Calculated properties

crystal & space group & system & theory & substitution energy [eV] \\
\hline
Ba4ZnIn2 & I4/mmm, #139 & indium-site gallium, 1 in 8 & HSE06 & 0.27 \\